## antiparallel bilayer of GaSe-type AlS on GaS in AbbA AccA stacking, sites lettered from the bottom, anions in capitals, strained to a common lattice
r2SCAN+rVV10 results
remark: not checked against measurements
energy referenced to the AbbA BaaB stacking configuration: 59.73 meV per unit cell
van der Waals gap (distance between facing atomic planes): 3.818 Å
change in electrostatic potential from the bottom vacuum to the top vacuum: 8.8 mV

## antiparallel bilayer of GaSe-type AlS with its upper layer shifted 5/6 of the cell's long diagonal from AbbA AccA stacking, sites lettered from the bottom, anions in capitals, AbbA BaaB is at 1/3
r2SCAN+rVV10 results
remark: not checked against measurements
energy referenced to the AbbA BaaB stacking configuration: 35.67 meV per unit cell
van der Waals gap (distance between facing atomic planes): 3.580 Å

## AbbA CbbC-stacked GaSe-type Ga2SeTe bilayer, upper layer Te-Ga-Ga-Se and lower layer Se-Ga-Ga-Te from the bottom, sites lettered from the bottom, anions in capitals
optB86b-vdW results
remark: not checked against measurements; sensitive to the choice of valence shells
energy referenced to the AbbA BaaB stacking configuration: 7.85 meV per unit cell
van der Waals gap (distance between facing atomic planes): 3.475 Å

## antiparallel bilayer of GaSe-type AlSe in AbbA AccA stacking, sites lettered from the bottom, anions in capitals
LDA results
remark: not checked against measurements
energy referenced to the AbbA BaaB stacking configuration: 49.36 meV per unit cell
van der Waals gap (distance between facing atomic planes): 3.826 Å

## bilayer of GaSe-type Ga2SSe (Se-Ga-Ga-S from the bottom) on GaSe-type Ga2SSe (S-Ga-Ga-Se from the bottom) with its upper layer shifted 1/6 of the cell's long diagonal from AbbA AccA stacking, sites lettered from the bottom, anions in capitals, AbbA BaaB is at 1/3
r2SCAN+rVV10 results
remark: not checked against measurements
energy referenced to the AbbA BaaB stacking configuration: 38.13 meV per unit cell
van der Waals gap (distance between facing atomic planes): 3.681 Å